First-principles data

MnIrZn$_2$ (P4/mmm, No. 123) was studied in r²SCAN, where its ΔE$_f$ equals -0.28 eV atom⁻¹.

Cs$_2$InBi$_2$ (C2/m, No. 12) was studied in r2SCAN+rVV10, where its ΔE$_f$ equals -0.45 eV atom⁻¹.

LaCuAl2Si (I4mm) was studied in r²SCAN, where its ΔE$_f$ equals -0.57 eV atom⁻¹.

Sr$_3$AuGa$_3$Ge$_2$ (P$\bar{6}$2m, No. 189) was studied in r²SCAN, where its ΔE$_f$ equals -0.57 eV atom⁻¹.

B19 TiPt was studied in r²SCAN, where its ΔE$_f$ equals -1.00 eV atom⁻¹.

bcc Cr was studied in r²SCAN, where its ΔE$_f$ equals 0.00 eV atom⁻¹.

MnPt$_3$ (P6$_3$/mmc, No. 194) was studied in r²SCAN, where its ΔE$_f$ equals -0.48 eV atom⁻¹.

SrAg$_2$Al (Pnma, No. 62) was studied in r²SCAN, where its ΔE$_f$ equals -0.26 eV atom⁻¹.

C$_6$H$_{10}$AuCl (P4$_1$, No. 76) was studied in r2SCAN+rVV10, where its ΔE$_f$ equals -0.07 eV atom⁻¹.

Nb$_4$SiC$_2$ (Cmcm, No. 63) was studied in r²SCAN, where its ΔE$_f$ equals -0.67 eV atom⁻¹.

Within r2SCAN+U, Ag$_5$CuF$_8$ (Cm, No. 8) is found to have a ΔE$_f$ of -1.34 eV atom⁻¹.

ScRh$_3$In$_2$ (P$\bar{3}$m1, No. 164) was studied in r²SCAN, where its ΔE$_f$ equals -0.79 eV atom⁻¹.

RbKAs$_2$P (Fmmm, No. 69) was studied in r2SCAN+rVV10, where its ΔE$_f$ equals -0.52 eV atom⁻¹.

SrNi$_4$GeP$_2$ (P4/mmm, No. 123) was studied in r²SCAN, where its ΔE$_f$ equals -0.61 eV atom⁻¹.

Fe$_7$Co (Cmmm, No. 65) was studied in r²SCAN, where its ΔE$_f$ equals -0.07 eV atom⁻¹.

Within r²SCAN, Pt3Ga5Ge (C2/c) is found to have a ΔE$_f$ of -0.58 eV atom⁻¹.

La2Rh4PtSn3 (P-4m2) was studied in r²SCAN, where its ΔE$_f$ equals -0.75 eV atom⁻¹.

La$_2$Ni$_3$ZnSb$_4$ (P$\bar{4}$m2, No. 115) was studied in r²SCAN, where its ΔE$_f$ equals -0.69 eV atom⁻¹.

Na$_4$Ac$_3$ScS$_8$ (R$\bar{3}$m, No. 166) was studied in r2SCAN+rVV10, where its ΔE$_f$ equals -2.03 eV atom⁻¹.

Ta$_4$Cr$_9$ (R$\bar{3}$m, No. 166) was studied in r²SCAN, where its ΔE$_f$ equals 0.15 eV atom⁻¹.

V$_3$Al$_7$ (C2/m, No. 12) was studied in r²SCAN, where its ΔE$_f$ equals -0.26 eV atom⁻¹.

Within r²SCAN, EuAm$_3$V$_4$O$_{16}$ (P$\bar{4}$m2, No. 115) is found to have a ΔE$_f$ of -3.00 eV atom⁻¹.

AmPN$_3$ (C222$_1$, No. 20) was studied in r²SCAN, where its ΔE$_f$ equals -0.82 eV atom⁻¹.

Within r²SCAN, Zr$_2$Se$_2$S (Immm, No. 71) is found to have a ΔE$_f$ of -1.65 eV atom⁻¹.

Ti$_2$Ta$_4$W$_3$ (P$\bar{3}$m1, No. 164) was studied in r²SCAN, where its ΔE$_f$ equals -0.03 eV atom⁻¹.

Sr$_3$Sc$_2$O$_5$Se (P4/mmm, No. 123) was studied in r²SCAN, where its ΔE$_f$ equals -3.27 eV atom⁻¹.

Ca2LaMg9 (R-3m) was studied in r²SCAN, where its ΔE$_f$ equals -0.10 eV atom⁻¹.

Within r2SCAN+rVV10, CaBi$_3$ (P$\bar{1}$, No. 2) is found to have a ΔE$_f$ of -0.41 eV atom⁻¹.

Within r2SCAN+U, Ni$_5$Nb(PO$_4$)$_6$ (R3, No. 146) is found to have a ΔE$_f$ of -2.03 eV atom⁻¹.

Within r²SCAN, Ca$_5$Ag$_{12}$Zn$_2$ (C2/m, No. 12) is found to have a ΔE$_f$ of -0.17 eV atom⁻¹.

MgMnCo (P4mm, No. 99) was studied in r²SCAN, where its ΔE$_f$ equals -0.01 eV atom⁻¹.

Within r²SCAN, ordered Cs$_{0.5}$Rb$_{0.5}$ClF (I4mm, No. 107) is found to have a ΔE$_f$ of -2.00 eV atom⁻¹.